DFT results

Compound & Space group & Case & Functional & Remark & Result \\
\hline
orthorhombic ordered Ta$_{0.6}$Nb$_{0.4}$N & Amm2, orthorhombic & - & rSCAN & - & density of states N(E) averaged over approximately E$_{F}$ ± 0.2 eV 0.037 states/eV per atom \\
Pt2Mo-type Ni$_{2}$V & Immm, orthorhombic & - & rev-vdW-DF2 & - & density of states N(E) averaged over approximately E$_{F}$ ± 0.2 eV 0.868 states/eV per atom; avg. Fermi velocity v$_{F}$ 3.486 10⁵ m/s \\
orthorhombic PdPtGeSi & Pmc2$_{1}$, orthorhombic & uniaxial strain ε = -0.8% along [001] & DFT-PBEsol & - & density of states N(E) averaged over approximately E$_{F}$ ± 0.2 eV 0.247 states/eV per atom; E$_{strain}$ 0.574 meV per atom; σ (uniaxial, tension positive) -1.345 GPa \\
tetragonal CuZrSi$_{2}$ & P4/nmm, tetragonal & -3% biaxial (001) strain at constant perpendicular cell length & AM05 & - & density of states N(E) averaged over approximately E$_{F}$ ± 0.2 eV 0.391 states/eV per atom; E$_{strain}$ 31.73 meV per atom; average of the two in-plane principal stresses (tension taken as positive) -12.20 GPa \\
CsCl-type AlNi & - & - & DFT-PBE & - & density of states N(E) averaged over approximately E$_{F}$ ± 0.2 eV 0.429 states/eV per atom; avg. Fermi velocity v$_{F}$ 6.844 10⁵ m/s \\
B2 CuSc & - & - & DFT-PBE & - & density of states N(E) averaged over approximately E$_{F}$ ± 0.2 eV 0.703 states/eV per atom; modulus of rigidity (Hill average) 40.18 GPa; polycrystalline Young's modulus (Hill) 104.7 GPa; C11 129.0 GPa; C12 68.17 GPa; C44 48.42 GPa \\
monoclinic NbTa$_{2}$HfC$_{4}$ & Cm, monoclinic & -2.25% equibiaxial strain in (001) & DFT (LDA) & - & density of states N(E) averaged over approximately E$_{F}$ ± 0.2 eV 0.310 states/eV per atom; E$_{strain}$ 26.96 meV per atom; average of the two in-plane principal stresses (tension taken as positive) -18.08 GPa \\
cubic Ta$_{3}$SiC$_{4}$ & P-43m, cubic & - & rev-vdW-DF2 & - & density of states N(E) averaged over approximately E$_{F}$ ± 0.2 eV 0.552 states/eV per atom \\
ZrTaGe2 & Pmm2 & -2.4% axial strain in the [010] direction & DFT (r2SCAN) & - & density of states N(E) averaged over approximately E$_{F}$ ± 0.2 eV 0.473 states/eV per atom \\
CoRuGeSi & P4mm & -3% biaxial strain in the (110) plane & DFT (LDA) & - & density of states N(E) averaged over approximately E$_{F}$ ± 0.2 eV 0.700 states/eV per atom; avg. Fermi velocity v$_{F}$ 2.337 10⁵ m/s; E$_{strain}$ 35.61 meV per atom; average of the two in-plane principal stresses (tension taken as positive) -16.25 GPa \\
Ni3S2 & R32 & +3.6% biaxial strain in the (11-20) plane & DFT-PBE & - & density of states N(E) averaged over approximately E$_{F}$ ± 0.2 eV 0.478 states/eV per atom; E$_{strain}$ 19.11 meV per atom; average of the two in-plane principal stresses (tension taken as positive) 6.020 GPa \\
orthorhombic Al$_{8}$YCa & Cmmm, orthorhombic & - & DFT-PBEsol & - & density of states N(E) averaged over approximately E$_{F}$ ± 0.2 eV 0.532 states/eV per atom \\
2H-NbTe2 & P63/mmc & - & vdW-DF-C09 & - & density of states N(E) averaged over approximately E$_{F}$ ± 0.2 eV 1.045 states/eV per atom; modulus of rigidity (Hill average) 25.68 GPa; polycrystalline Young's modulus (Hill) 65.09 GPa; C11 101.0 GPa; C12 37.45 GPa; C13 19.63 GPa \\
HfNb2O6 & C222 & - & DFT-PBE & - & density of states N(E) averaged over approximately E$_{F}$ ± 0.2 eV 0.611 states/eV per atom \\
monoclinic VTiTa$_{2}$C$_{4}$ & C2/m, monoclinic & uniaxial strain ε = -1% along [010] & DFT-PBE & - & density of states N(E) averaged over approximately E$_{F}$ ± 0.2 eV 0.402 states/eV per atom \\
RuNi2Si6 & P-3m1 & - & LAK & - & density of states N(E) averaged over approximately E$_{F}$ ± 0.2 eV 0.240 states/eV per atom \\
cubic AlRuLa$_{2}$O$_{6}$ & Fm-3m, cubic & - & DFT (r2SCAN) & - & density of states N(E) averaged over approximately E$_{F}$ ± 0.2 eV 0.310 states/eV per atom; near-E$_{F}$ spin polarization -98.63 %; maximum site-projected spin moment 0.576 μB \\
PtFe5 & P-3m1 & on the lattice of PtCu5 & DFT (r2SCAN) & - & density of states N(E) averaged over approximately E$_{F}$ ± 0.2 eV 0.771 states/eV per atom; near-E$_{F}$ spin polarization -65.05 %; maximum site-projected spin moment 2.957 μB \\
hexagonal close-packed Sr & - & - & DFT (r2SCAN) & - & density of states N(E) averaged over approximately E$_{F}$ ± 0.2 eV 1.264 states/eV per atom; avg. Fermi velocity v$_{F}$ 3.344 10⁵ m/s \\
monoclinic CuPtMnCo$_{2}$Al$_{5}$ & Pm, monoclinic & - & TPSS & - & density of states N(E) averaged over approximately E$_{F}$ ± 0.2 eV 0.452 states/eV per atom; near-E$_{F}$ spin polarization 10.10 %; maximum site-projected spin moment 1.346 μB \\
rhombohedral AlZn & R-3m, rhombohedral & - & PW91 & doubtful: it relaxed to a cell whose proportions differ from the given one's by over 8% & density of states N(E) averaged over approximately E$_{F}$ ± 0.2 eV 0.324 states/eV per atom; avg. Fermi velocity v$_{F}$ 14.18 10⁵ m/s \\
hexagonal NiRh$_{2}$Fe & P-6m2, hexagonal & - & DFT-PBE & doubtful & density of states N(E) averaged over approximately E$_{F}$ ± 0.2 eV 1.917 states/eV per atom; avg. Fermi velocity v$_{F}$ 2.371 10⁵ m/s \\
B2 TiNi & Pm-3m & at 9 GPa & DFT-PBEsol & - & density of states N(E) averaged over approximately E$_{F}$ ± 0.2 eV 1.311 states/eV per atom; avg. Fermi velocity v$_{F}$ 3.610 10⁵ m/s \\
monoclinic CuZrHfP & P2$_{1}$/m, monoclinic & - & PW91 & - & density of states N(E) averaged over approximately E$_{F}$ ± 0.2 eV 0.665 states/eV per atom \\